Computed values

## spinel CdIn2O4 (space group Fd-3m), +1% uniaxial strain parallel to [001]
HSE06 results
remark: without LO-TO splitting
highest zone-center phonon: 609 cm-1

## ordered PbZnS0.5Se1.5 (space group Pm)
MACE-MPA-0 (machine-learned potential) results
remark: without LO-TO splitting
highest zone-center phonon: 242 cm-1

## KInF2Cl2 (space group P4/mmm)
PET-MAD-S 1.6 (machine-learned potential) results
remark: without LO-TO splitting
highest zone-center phonon: 544 cm-1

## ordered FrBa0.5Sr0.5F3 (space group Fm-3m), (111) biaxial strain, ε = +1%
HSE06 results
remark: without LO-TO splitting
highest zone-center phonon: 410 cm-1

## chalcopyrite AgGaTe2, strained +2.4% in shear between [100] and [001]
PBEsol results
remark: without LO-TO splitting
highest zone-center phonon: 201 cm-1

## AlRuGa (space group Cmcm)
HSE06 results
remark: without LO-TO splitting
highest zone-center phonon: 393 cm-1

## NaLiGeF6 (space group P312)
PBEsol results
remark: without LO-TO splitting
highest zone-center phonon: 588 cm-1

## BaCdCuAs2 (space group I-4m2)
PBEsol results
remark: without LO-TO splitting
highest zone-center phonon: 190 cm-1

## CaCd2ZnS4 (space group R3m)
HSE06 results
remark: without LO-TO splitting
highest zone-center phonon: 342 cm-1

## ordered Cd0.25Hg0.25Zn0.5Se (space group Cm), under uniaxial strain of +2% in the [100] direction, other dimensions fixed
HSE06 results
remark: without LO-TO splitting
highest zone-center phonon: 200 cm-1

## MnCo2CuN (space group P4/mmm)
PET-OMat-S (machine-learned potential) results
remark: without LO-TO splitting
highest zone-center phonon: 607 cm-1

## Zr3Ni2Ga (space group P4/mmm)
PET-OMat-S (machine-learned potential) results
remark: without LO-TO splitting
highest zone-center phonon: 208 cm-1

## Pb3Zn2HgTe6 (space group C2/m), with the lattice vectors of Pb3Sn2HgTe6
r2SCAN results
remark: without LO-TO splitting
highest zone-center phonon: 181 cm-1

## CsTlCu2Br3Cl (space group P1), +2.4% biaxial strain in the (001) plane, other dimensions held
PBEsol results
remark: without LO-TO splitting
highest zone-center phonon: 363 cm-1

## chalcopyrite AgAlS2, -1% uniaxial strain parallel to [001]
PBEsol results
remark: without LO-TO splitting
highest zone-center phonon: 435 cm-1

## ordered Ca2LaAl0.5In0.5O (space group I4/mmm)
HSE06 results
remark: without LO-TO splitting
highest zone-center phonon: 321 cm-1

## SrCa2NAs (space group P4/mmm)
GAM results
remark: without LO-TO splitting
highest zone-center phonon: 306 cm-1

## Mg2CaBN3 (space group P63/mmc), -0.5% biaxial strain in the (0001) plane
r2SCAN results
remark: without LO-TO splitting
highest zone-center phonon: 1793 cm-1

## WCo2Al3 (space group P4/mmm)
PET-OMAD-S (machine-learned potential) results
remark: without LO-TO splitting
highest zone-center phonon: 398 cm-1

## Cd3Zn3S2Se4 (space group P3m1), -1.6% uniaxial strain parallel to [1-100]
Stillinger-Weber (force field) results
remark: without LO-TO splitting
highest zone-center phonon: 424 cm-1

## MgSc2SiN4 (space group I-42m), on the lattice of MgGa2SiN4
r2SCAN+D3(BJ)-ATM results
remark: without LO-TO splitting
highest zone-center phonon: 892 cm-1

## ordered PbBe2S1.5Se1.5 (space group P3m1), with the lattice vectors of Hg2Be4S3Se3
PBEsol results
remark: without LO-TO splitting
highest zone-center phonon: 624 cm-1

## FeAl (space group Imma)
r2SCAN results
remark: without LO-TO splitting
highest zone-center phonon: 379 cm-1

## BaPd2Ag4 (space group I4/mmm)
HSE06 results
remark: without LO-TO splitting
highest zone-center phonon: 168 cm-1